{"compound": "rhombohedral Ca1 P1 S3", "space_group": "R-3, rhombohedral", "system": "2D sheet, thickness of 2 layers", "method": "HISS", "EA [eV]": 3.51}
{"compound": "hexagonal Mo1 Se2 Te2 V1", "space_group": "P-6m2, hexagonal", "system": "antimony replacing vanadium, 1 out of 4", "method": "r2SCAN+D3(BJ)", "lattice constant a [Å]": 3.525, "unit-cell parameter c [Å]": 13.11, "mean distance between the dopant and its 6 nearest neighbours [Å]": 2.711, "volume change per atom [%]": 3.011}
{"compound": "trigonal Ir1 Sn1", "space_group": "P-3m1, trigonal", "system": "zirconium replacing tin, 1 out of 18", "method": "r²SCAN", "DOS within ~0.4 eV of EF [states/eV per atom]": 0.401}
{"compound": "monoclinic Mg6 S5 Se1", "space_group": "C2/m, monoclinic", "method": "LDA", "remark": "doubtful", "hole conductivity effective mass (directional harmonic mean) [m0]": 0.477}
{"compound": "monoclinic Al1 Ga3 Mg2 O8", "space_group": "C2/m, monoclinic", "system": "neutral gallium monovacancy (6-fold site), 28-atom supercell, referenced to the pure elements", "method": "optB86b-vdW", "remark": "doubtful: it includes the strain energy of another functional's geometry", "ΔEf [eV]": 9.02}
{"compound": "orthorhombic C1 Y3", "space_group": "Immm, orthorhombic", "method": "r²SCAN", "elastic Debye temperature θD [K]": 319.7}
{"compound": "MoSn2", "space_group": "I4/mcm", "method": "LDA", "DOS within ~0.4 eV of EF [states/eV per atom]": 0.444}
{"compound": "CaCoGa4", "space_group": "Pmma", "system": "(001) surface, 20.3 Å film", "method": "GGA-PBEsol", "surface energy σ [J m⁻²]": 1.05}